Calculated properties

formula; symmetry; system; theory; remark; result
glassy InGaZnO4; -; reaction Ga-O + HBr → Ga-Br + H-O of one molecule with one Ga-O bond, at one 2 Å bond picked for a low transition state, with the attacked Ga bonded to 5 O, and the leaving O to 2 Ga and 2 In at angles of 93°, 100° and 121° to the bond, in the product; r2SCAN+rVV10; "a learned potential made the glass; other bonds change too; the molecule falls apart with no barrier; the attacked bond doesn't fully break"; "QTAIM charge of the attacked Ga center 1.93 e; Bader charge on the leaving O atom -1.31 e; Bader charge q of the Br from the incoming molecule -0.60 e; atoms-in-molecules (AIM) net charge of the transferred hydrogen 0.61 e"
zinc blende AlN with Fe on 8.33% of the cation sites; -; stress-free, one quasi-random Al44Fe4N48 cell; HSE06 on r2SCAN+rVV10 geometries; not checked against measurements; "E_VBM − E_VBM(wurtzite), aligned at the anions 0.12 eV; conduction band minimum relative to that of the wurtzite phase, anion-aligned -0.50 eV"
α-Al2O3; R-3c; Ga on Al's site next to Zr on Al's site, charge -1, atom: Ga with 3 O at 1.92 Å, part of the defect; r2SCAN ΔSCF; such values missed their lab check, which had only other elements; "Ga 2p core-level shift with respect to Ga_Al in the 0 charge state -2.12 eV; initial-state contribution to the Ga 2p core-level shift relative to substitutional Ga on the Al site in charge state 0 -1.48 eV; core-hole screening contribution to the Ga 2p binding-energy shift with respect to substitutional Ga_Al with charge 0 -0.64 eV"
amorphous indium gallium zinc oxide with an atomic ratio of In:Ga:Zn = 1:3:6; -; "Ga atom (bonded to 4 O; 3.57 Å from the defect) at an O vacancy holding one H (charge +1; as H on metal; the missing O was bonded to 2 Ga and 1 Zn; nearest metals Ga at 1.8 Å, Ga at 1.8 Å, Zn at 2.6 Å, Zn at 3.2 Å and Ga at 3.4 Å)"; HSE06 on r2SCAN geometries; "such values missed their lab check; a learned potential made the glass"; quadrupole interaction constant C_Q of the ⁷¹Ga nucleus 18.8 MHz
3C-SiC; -; Co dopant on a Si site, uncharged, spin moment 1 μB per defect, 1e20 defects per cm³, 300 K, single-mode relaxation time approximation; PBEsol (partly with r2SCAN force constants) + T-matrix and Boltzmann transport; "the same calculation in r2SCAN missed its lab check; leaves out scattering by the defect's spin or reorientation; rough, as its spin state depends on the k-points; rough, as an atom is too loosely held to be harmonic"; "frequency at which the cumulative κL reaches 50% of its total 8.7 THz; cutoff phonon mean free path for 50% accumulation of κ_lat 40 nm"
individual Ga atom on the (111) surface of Au; -; -; DFT-PBEsol; the same calculation in r2SCAN+rVV10 missed its lab check on barriers; "surface migration energy by the hopping mechanism, easiest direction 0.098 eV; adatom–surface atom exchange barrier, Eex 0.522 eV"
the reaction HI* → H* + I* on Ru(0001) precovered with 2.0 CH2CHCHCH2 per nm²; -; 1.02 nm² cell; RPBE//rev-vdW-DF2; not checked against measurements; ΔEr (each adsorbed species calculated separately) -2.34 eV
Hf(NH3)Cp2Cl2 adsorbed on Hf/N-terminated HfN(100); -; -; rev-vdW-DF2; some starts fell apart, so it may be short-lived; "internal C-H bond length of the adsorbate 1.14 angstrom; longest Hf-Cl bond length in the adsorbate 2.58 angstrom; internal Hf-N bond length of the adsorbate 2.33 angstrom"
germanium (100)-(2×1) with a single hydrogen on each dimer atom; -; "etch step Br(g) → Br (on its neighbour Ge), with none of the surface's bonds parted (the first reaction of Br• near the Ge-Ge back bond of (*Ge)GeBr3; once the site has reacted with 2 HBr), cell area 1.28 nm²"; r2SCAN+rVV10; "its electronic state is in doubt; without the halogen atom's spin-orbit coupling"; ZPVE correction to ΔE_rxn (product relative to separated reactants) 0.01 eV
the reaction H2* → 2 H* on Al/Ni-terminated NiAl(110) precovered with 4.3 N(CH3)2 per nm²; -; 0.94 nm² cell; RPBE//rev-vdW-DF2; not checked against measurements; ΔEr (each adsorbed species calculated separately) -0.56 eV
tetragonal PbTiO3; P4mm, No. 99; Cd dopant on a Pb site, using elemental reference phases for the atomic chemical potentials; rev-vdW-DF2 with HSE06 band edges; not checked against measurements; "formation energy ΔEf with the Fermi level at the center of the bandgap 0.81 eV; energetically most favorable charge state, Fermi level halfway between VBM and CBM 0.00 e"
diamond cubic Si; Fd-3m, No. 227; Bi-S pair (Bi_Si–S_Si), charge state +1, C_3v symmetry; PBEsol at r2SCAN's lattice; -; S–Si separation averaged over 3 neighbours of the defect's sulfur atom (64-site supercell, single-k-point sampling) 2.308 angstrom
anatase TiO2; -; Cr dopant on a Ti site, total magnetic moment 1 μB for q = +1 and 2 μB for q = 0; DFT-HSE06; -; "(0/1+) defect level above the top of the valence band 1.23 eV; (0/1+) defect level below the bottom of the conduction band 2.45 eV"
MoO2Cl2 adsorbed on the Si-terminated Mo3Si(110) surface precovered with 8.9 Si atoms/nm²; -; A = 1.35 nm²; RPBE//rev-vdW-DF2; "the same calculation in rev-vdW-DF2 missed its lab check on clean surfaces; an adsorbed state may be short-lived"; ΔE_ads (negative for stable adsorption) -1.01 eV
V_Ga near the interface of Al2O3 with the (110) face of In0.5Ga0.5As; -; 1.0 Å into the In0.5Ga0.5As from interface 1, the upper (110) face of In0.5Ga0.5As against Al2O3, site bonded to 3 As + 1 O; HISS; "one site in one model; the defect moves or rebonds away from this site; includes a wider rearrangement of the stack; not converged with the cell's size; the same calculation in HSE06 missed its lab check"; (+1/-1) charge transition level above the VBM of In0.5Ga0.5As 0.36 eV
GaAlAs2 (P-4m2) with C on 3.12% of the Al sites (3.4×10²⁰ cm⁻³); -; ordered alloy, periodic array of neutral dopants, at the undoped r2SCAN lattice, no spin-orbit coupling; DFT-r2SCAN; not checked against measurements; "calculated center of gravity of the in-gap impurity band relative to the valence-band maximum 1.15 eV; calculated lower edge of the impurity band (IB) in the bandgap relative to EV 0.74 eV; calculated upper edge of the dopant-induced band in the gap with respect to the valence-band maximum 1.26 eV; occupancy of the in-gap impurity band 50 %; C site-projected character of the impurity band (IB) within the bandgap 20 %; fraction of the in-gap impurity band localized on the nearest neighbors of C 35 %"
Co on Ir(111)-supported pseudomorphic bilayer Rh (one adatom); -; -; DFT-PBEsol; the added element's arrangement is assumed; "shortest distance to an Rh atom at the transition state of the lowest-barrier hop 2.26 angstrom; zTS − z_top(clean) for the lowest-barrier hop 1.71 angstrom; Bader charge at the saddle point for the most favorable hop 0.31 e; abs(μ_spin) on the adatom (Hirshfeld, easiest-hop saddle) 2.21 Bohr magnetons"
thermal ALD of TiN on N/Ti-terminated TiN(100) from Ti(N(CH3)2)3Cp, then (CH3)2NNH2; -; doses: 10 Pa for 2 s then 100 Pa for 10 s, with 5 s purges; a mean-field microkinetic model on optB88-vdW//rev-vdW-DF2 (worse than guessing on published processes); "this model missed its lab check; the model lacks some of a nitride's states, so a lack of growth may be false; growth from the precursor alone may be false; the model has no sink for the precursor's carbon, so any that stays limits growth"; minimum temperature of the ALD window, scanned from 50 to 400 °C 325 °C
amorphous In-Ga oxide (In:Ga = 2:1); -; "O atom (bonded to 2 In and 1 Ga; to 1 In and 2 Ga without the defect; 2.35 Å from the defect) at an O vacancy (charge +2; the missing O was bonded to 3 In and 1 Ga; nearest metals Ga at 1.8 Å, In at 2.1 Å, In at 2.1 Å, In at 2.6 Å and Ga at 3.8 Å)"; DFT-r2SCAN; "such values missed their lab check; a learned potential made the glass; includes a lasting rearrangement of the glass"; "electric quadrupole coupling constant C_Q of the O-17 nucleus 3.53 MHz; quadrupolar asymmetry 0.41"
gaseous SiMe2F; -; name: fluorodimethylsilicon; G0W0@ωB97X-D3(BJ)//ωB97X-D3(BJ); not checked against measurements; "electron binding energy of occupied level 1, numbered downward from the highest with degenerate levels taken together 8.2 eV; electron binding energy of occupied level 2, numbered downward from the highest with degenerate levels taken together 11.3 eV; electron binding energy of occupied level 3, numbered downward from the highest with degenerate levels taken together 11.6 eV; electron binding energy of occupied level 4, numbered downward from the highest with degenerate levels taken together 13.8 eV; electron binding energy of occupied level 5, numbered downward from the highest with degenerate levels taken together 14.1 eV; electron binding energy of occupied level 6, numbered downward from the highest with degenerate levels taken together 14.2 eV"
*CH3CH2I → *CH2CH2I + *H on Rh(111) predosed with fluorine to 9.9 atoms nm⁻²; -; A = 1.01 nm²; rev-vdW-DF2; "this method missed its lab check on clean surfaces' barriers; the barrier may be too high, as the path starts above the reactants' lowest state"; "activation barrier relative to the adsorbed reactant 1.00 eV; reverse barrier referenced to the products adsorbed separately 0.48 eV; ETS(covered) − ETS(clean), both relative to the gas phase 0.46 eV"
missing N atom near the interface of a Si2N2O film on Si(001); -; a-Si2N2O side, 3.3 Å from interface 1, site with 3 Si nearest neighbors; DFT-r2SCAN; "one site in one model; the same calculation in HSE06 missed its lab check"; (+1/0) charge transition level above the Si VBM 0.22 eV
baddeleyite (ZrO2); -; Sr-Ta pair (Sr_Zr–Ta_Zr), charge -2, spin 1/2, about C1 symmetry, nucleus: O with 1 Zr at 1.99 Å, 1 Ta at 2.00 Å and 1 Sr at 2.44 Å, 2.0 Å from the atom with the most spin; PBEsol on HSE06 geometries; -; "isotropic ¹⁷O hyperfine constant A_iso 5.08 MHz; anisotropic ¹⁷O hyperfine coupling constant b (A∥ = a + 2b) -1.45 MHz; net spin within the atom's Voronoi cell 0.030 electrons"
silicon-doped InSb (F-43m) with a dopant concentration of 4.5×10²⁰ atoms/cm³ (3.12% of the antimony replaced); -; periodic doping, neutral charge state, lattice vectors held at pristine r2SCAN+rVV10 values, SOC off; LAK on r2SCAN geometries; the same calculation in HSE06 missed its lab check; calculated shift in bandgap energy from the undoped to the doped crystal (host-like band edges) 0.000 eV
Ni2Si; Pnma, No. 62; interstitial Re; PBEsol on r2SCAN geometries; "not checked against measurements; it pushes an atom of Ni off its site"; solution energy of Re relative to bulk Re 4.10 eV
gas-phase dissociation MoCl5(OSiMe3)⁺ → MoCl4(OSiMe3) + Cl⁺; -; -; ωB97M-V//ωB97X-D3(BJ); "not checked against measurements; far from the other functionals; the ion is at best metastable"; ΔE of dissociation at 0 K 4.74 eV
bare NiSi(010), in the setting Pnma, whose b is the shortest axis; -; Zn atom (bonded to 2 C, and to 2 Ni and Si of the surface) of intact adsorbed ZnEt2, coverage 0.44 per nm²; r2SCAN ΔSCF on r2SCAN+rVV10 geometries; "not checked against measurements; the thin slab distorts; the surface is metastable, as it has a lower form; at best metastable, as a reacted form is lower"; "work-function-corrected Zn 2p3/2 core-level shift relative to Zn bonded to 2 C in gaseous ZnEt2 (adsorbate-free surface Φ added) -2.30 eV; initial-state part of the Zn 2p3/2 shift (relative to Zn bonded to 2 C in gaseous ZnEt2, after adding the adsorbate-free surface's work function) 0.87 eV; final-state (screening) part of the Zn 2p3/2 shift (relative to Zn bonded to 2 C in gaseous ZnEt2, after adding the adsorbate-free surface's work function) -3.17 eV"
anatase TiO2 (I41/amd) doped with Cl on 0.781% of the O sites (4.6×10²⁰ cm⁻³); -; periodic array of neutral dopants, undoped r2SCAN lattice, site symmetry m, no SOC; TASK on r2SCAN geometries; "the same calculation in HSE06 missed its lab check; another form is close in energy, and other methods may prefer it"; "EF − EV 3.243 eV; m*_opt (electrons) 0.841 m_e; bare plasma energy 0.866 eV"
[Cr(C2H7O7P2)(H2O)5]²⁺(aq); -; "octahedral, quartet, ligand bound by 1 phosphoryl O, protonated at alcohol O and phosphoryl O ×3; ligand, in any protonation state: 1-hydroxyethane-1,1-diphosphonate"; ωB97M-V/SMD//B3LYP-D4 with no outer waters; -; "highest occupied MO energy -10.416 eV; E_LUMO (possibly a diffuse state) -0.088 eV; continuum solvation energy -937.5 kJ mol⁻¹; dipole moment (origin at the center of mass) 24.41 D"
the reaction Ta(CH3)2(NH2)Cl2* → Ta(CH3)(NH2)Cl2* + CH3* on N-terminated ε-TaN(10-11); -; -; rev-vdW-DF2; -; "rigid-slab imaginary frequency at the first-order saddle point, given as a positive number 95 cm-1; net QTAIM charge on the adsorbate in the transition state -0.85 e"
MFM capacitor at 0 V (ferroelectric: Pca21 Hf0.5Zr0.5O2 (001), both electrodes: Si-terminated CoSi2 (001)); -; 8 cation planes thick, ordered alloy, fluorite-type CoSi2 strained to fit the film, abrupt single-domain model, polarization counted from cubic fluorite, with 1/2 F added for each outermost cation at its top interface, polarized away from the top interface; LDA on r2SCAN+rVV10 geometries; "the same calculation in HSE06 missed its lab check; the electrode is strained by up to 5.1%; an electrode reconstructed"; "electron Schottky barrier height with polarization pointing away from the interface 1.20 eV; electron barrier height for polarization directed toward the interface 1.26 eV; Schottky barrier for holes ΦBp (P away from the contact) 2.76 eV; Φp (P pointing toward the interface) 2.70 eV"
WC; P-6m2, No. 187; unsupported (0001) film with a thickness of 1.28 nm, made, 9 atomic planes, W termination on each side, ordered O adsorption on the top surface at 6.8 atoms nm⁻², [11-20] transport at 300 K; PBEsol + non-self-consistent spin-orbit coupling on rescaled r2SCAN geometries; not checked against measurements; "ballistic Landauer conductance per width 6.12 G₀/nm; specific ballistic conductance Gb/A 0.373 ×10¹⁵ S/m²; ballistic conductance per unit area relative to bulk 1.25; conductivity relative to bulk at the same constant relaxation time 1.24; G_bal/G_bal,clean along the same crystal direction 0.869"